First-principles data

1. Rb2PtSe2 [Immm], on the lattice of Rb2PtS2: DFT-HSE06 calculated smallest direct gap 2.821 eV
2. CaO₂ [No. 15]: DFT-HSE06 calculated band gap 5.19 eV
3. PtZnAu2 [I4/mmm]: PET-OMAD-S (machine-learned potential) volume 15.6 Å³ per atom
4. K2HgSnSe4 [I-42m], +3% biaxial strain in the (001) plane: PET-MAD-S 1.6 (machine-learned potential) lowest optical phonon at the zone centre (negative if imaginary) 32.35 cm⁻¹
5. V₂Nb₃N₅ [No. 187], using the Ta₂Nb₃N₅ cell parameters: LDA (VWN) calculated band gap 0.00 eV
6. Sr₂ZnO₂Br₂ [No. 12]: AM05 hole mass (harmonic mean over directions) 1.671 m_e
7. CuAgCdGeS₃Se [No. 1]: DFT-PBEsol volume 21.5 Å³ per atom
8. ordered Sr₀.₅Ca₀.₅MoO₄ [No. 82]: DD-PBE0 calculated band gap 6.09 eV